Calculated properties

ωB97M-V/SMD//B3LYP-D4 with no outer waters and a literature proton hydration energy gives the aqueous half-reaction [VO(OH)(H2O)4]²⁺ + e⁻ ⇌ [VO(OH)(H2O)4]⁺ (remark: this method missed its lab check; the method's mean absolute error on like measurements is 0.49 V) a standard electrode potential vs SHE of 1.91 V. harmonic transition-state theory on r2SCAN+rVV10//rev-vdW-DF2 predicts that the reaction Rh(CH3)Cl2* + H* → RhCl2* + CH4* on Rh(111) (remark: the same calculation in rev-vdW-DF2 missed its lab check on barriers; the slab's lower magnetic state isn't used) has a log10 of the forward rate coefficient in s⁻¹ per surface site at 200 °C, for unit coverages of the reactants of 4.8, a log10 of the forward rate coefficient in s⁻¹ per surface site at 300 °C, for unit coverages of the reactants of 6.2, a log10 of the forward rate coefficient in s⁻¹ per surface site at 400 °C, for unit coverages of the reactants of 7.2 and a log10 k<sub>b</sub> (s⁻¹ per site, unit coverages) at 300 °C of 4.6. transition-state theory on optB88-vdW//r2SCAN+rVV10 (no better than guessing on published processes) gives the initial uptake of tricarbonyl(trimethylenemethane)ruthenium after the inhibitor 3-hexyne (100 Pa; a layer with a one-molecule gap in each cell wherever it stays) on clean Ru(0001) compared with amorphous TiO<sub>2</sub> with an OH density of 4.1 nm⁻² (precursor pressure of 10 Pa) (remark: r2SCAN+rVV10 missed its lab check on sticking probabilities; first steps on ideal surfaces, not a film's selectivity; one patch of a glass that a learned potential made; the limits are for a further step that takes 1 s or no time; this approach missed its lab check on selectivity; uptake on Ru(0001) is rough; uptake on TiO2 is rough) a minimum log10 ratio of the uptake rate on Ru(0001) to that on TiO<sub>2</sub> at 350 °C of -5.7 and an upper bound on log10 of the uptake-rate ratio, Ru(0001) to TiO<sub>2</sub>, at 350 °C of -3.7. r2SCAN-D4//ωB97X-D3(BJ) gives the gas-phase dissociative ionization e⁻ + ZrCpF → ZrF⁺ + Cp + 2 e⁻ (remark: not checked against measurements) a thermochemical threshold E<sub>th</sub>(0 K) of 11.31 eV.